Computed values

non-crystalline SiO<sub>2</sub> bearing 4.1 surface OH groups per nm², reaction O-SiH2Me* + H2O → O-SiHMe(OH)* + H2 (co-reactant's ligand exchange; following O-H* + SiH3Me → O-SiH2Me* + H2; the grafted Si is bonded to one O of the surface), lateral cell size 1.45 nm²
functional: transition-state theory on r2SCAN+rVV10
remark: this method missed its lab check on barriers; one patch of a glass that a learned potential made
base-10 logarithm of the forward reaction rate (s⁻¹ per vacant site) for the gaseous reactant at 1 Torr and 100 °C: -5.9
base-10 logarithm of the forward reaction rate (s⁻¹ per vacant site) for the gaseous reactant at 1 Torr and 200 °C: -4.6
base-10 logarithm of the forward reaction rate (s⁻¹ per vacant site) for the gaseous reactant at 1 Torr and 300 °C: -3.8
base-10 logarithm of the forward reaction rate (s⁻¹ per vacant site) for the gaseous reactant at 1 Torr and 400 °C: -3.2
decadic logarithm of the unimolecular rate constant (s⁻¹) for reaction of the adsorbed complex at 100 °C: -3.7
decadic logarithm of the unimolecular rate constant (s⁻¹) for reaction of the adsorbed complex at 200 °C: -0.7

Br-terminated Ge(111) (one Br per surface Ge atom), etch step (*Ge)3GeBr + H(g) → (*Ge)2GeHBr + *Ge• (H• breaking the Ge-Ge back bond), 1.25 nm² slab model
functional: transition-state theory on HSE06-D3(BJ)//r2SCAN+rVV10
remark: this method missed its lab check on barriers; a lower path may exist; for an etchant aimed at that atom, though a free one may go elsewhere; semilocal DFT tends to lower or remove radicals' barriers; the saddle may be that of another motion
base-10 logarithm of the reaction rate in s⁻¹ per unoccupied site, starting from the gaseous reactant at 1 Torr and 25 °C: 0.5
base-10 logarithm of the reaction rate in s⁻¹ per unoccupied site, starting from the gaseous reactant at 1 Torr and 250 °C: 2.6
base-10 logarithm of the reaction rate in s⁻¹ per unoccupied site, starting from the gaseous reactant at 1 Torr and 600 °C: 3.7